DFT results

We ran WC on Cd(Li) in layered LiRhO2 (sublattice concentration 1/13) (remark: doubtful: it includes the strain energy of another functional's geometry) and found that its substitution energy E_sub is 4.0 eV.
We ran PBEsol on Ag3Sc2AlO6 in C2/m and found that its ⟨ε_∞⟩ is 6.128, its onset of the high-absorption region (α ≥ 10/μm) is 2.740 eV, its power reflection coefficient at 589 nm is 22.51 %, its refractive index at a wavelength of 589 nm is 2.805, its 589 nm extinction coefficient is 0.000 and its refractive index at a wavelength of 193 nm is 1.569.
We ran LDA on Ag2SnGeSi2P6 in P1, triclinic and found that its N(E) within ~0.4 eV of E_F is 0.137 states/eV per atom.
We ran HSE06 on a (11-20) slab of SrFeO6I in P312, trigonal (thickness t = 5.2 Å) (remark: not the ground state) and found that its average nearest-neighbor distance ⟨d_NN⟩ is 1.843 Å, its slab thickness between the outermost nuclei is 4.047 Å and its min. internuclear distance is 1.644 Å.
We ran PBEsol on BaMgAsH in P4/nmm, tetragonal (remark: without LO-TO splitting) and found that its highest-frequency Γ mode without LO–TO splitting is 808 1/cm.
When a (110) slab of Heusler ScPd2Al (thickness t = 11.1 Å) is calculated with r²SCAN+SOC, the E_vac − E_F is 4.0 eV.
We ran PET-OMat-S (machine-learned potential) on Al3GaS4Se2 in Cm and found that its Hill-averaged shear modulus G_H is 21.28 GPa, its E_Hill is 50.71 GPa, its highest zone-center phonon frequency of the computed cell is 472.5 1/cm, its mixing energy relative to Ga2S2Se and Al2S2Se in the I41md structure is 0.632 meV atom⁻¹, its isotropic Poisson ratio (VRH) is 0.192 and its longitudinal sound speed in the polycrystalline material is 4.411 km s⁻¹.
We ran HSE06 on Sc5N4 in R-3m, rhombohedral (remark: doubtful: it includes the strain energy of another functional's geometry) and found that its formation energy per atom is -1.9 eV atom⁻¹.
We ran PBEsol on Pb(Cu) in L1₁-ordered PtCu (sublattice concentration 1/16) and found that its substitution energy E_sub is 0.8 eV.
We ran r2SCAN on V13Pd3 in Amm2, orthorhombic and found that its a-axis lattice constant is 6.028 Å, its b-axis lattice constant is 8.521 Å and its c-axis lattice parameter is 8.391 Å.
We ran optB88-vdW on Ge(N) in C2NH8Br in P21/m, monoclinic (sublattice concentration 1/4) (remark: doubtful: the moment doesn't fit the electron count, so bands are partly filled on this k-mesh) and found that its computed max. energy gap near E_F is 3.730 eV and its computed ε(lowest unoccupied) − ε(highest occupied) is 0.000 eV.
When Ni2AsPO8 in Imm2, orthorhombic is calculated with LDA, the largest atomic spin magnetic moment is 0.785 μ_B.
When NiAsO4 in I41md, tetragonal is calculated with PBEsol, the formation energy per atom is -1.1 eV atom⁻¹.
When ordered ZnTe0.375Se0.625 in Cm, monoclinic is calculated with PBEsol+D3, the computed band gap is 0.9 eV.
We ran PBEsol+DMFT on a (110) slab of Zr2CrZn in P4/mmm, tetragonal (thickness t = 9.2 Å) and found that its maximum dynamically screened moment of a d shell in the paramagnetic state is 3.119 μ_B and its largest instantaneous d-shell magnetic moment is 3.475 μ_B.
We ran PBEsol+D3 on neutral V(Sb) (next to 2 Al and 2 Ga) in ordered Ga0.5Al0.5Sb in P-4m2, tetragonal (48-site supercell, all Δμ = 0 relative to the elemental phases) (remark: doubtful: it includes the strain energy of another functional's geometry) and found that its E_form is 3.3 eV.
When Ge(P) in PH4I in P4/nmm, tetragonal (sublattice concentration 1/8) is calculated with DD-r²SCANH, the computed ε(lowest unoccupied) − ε(highest occupied) is 0.000 eV, the net spin magnetisation per cell is 1 μ_B and the largest atomic spin magnetic moment is 0.094 μ_B.
When a (100) slab of LaRh2P2 in P4/nmm, tetragonal (thickness t = 10.4 Å) is calculated with r2SCAN, the N(E) within ~0.2 eV of E_F is 0.371 states/eV per atom.
We ran TASK on a sheet of Sb2SSe2 in R3m (2 layers) (remark: doubtful) and found that its EA is 4.9 eV.
We ran r²SCAN+D3(BJ)-ATM on Ag2SnSe3 in Cmc21 and found that its cell volume per atom is 27 Å3/atom.
When Ag2CuSnSe4 in I-4 is calculated with MACE-MPA-0 (machine-learned potential), the lowest ω_opt(Γ) (< 0 if imaginary) is 34.61 1/cm.
We ran optB86b-vdW on a neutral Ge vacancy (5-fold site) in BaMg4Ge3 in P4/mmm (32-atom cell) and found that its N(E) within ~0.4 eV of E_F is 0.202 states/eV per atom.
When niobium-site vanadium (next to 6 Mo, 6 Nb and 2 W) in Nb5W2Mo5 in C2/m, monoclinic (sublattice concentration 1/15) is calculated with r²SCAN+SOC, the N(E) within ~0.4 eV of E_F is 0.597 states/eV per atom.
We ran HSE06 on Nb2CrRu in P4/mmm, tetragonal (remark: doubtful: it includes the strain energy of another functional's geometry) and found that its formation energy per atom is -0.1 eV atom⁻¹.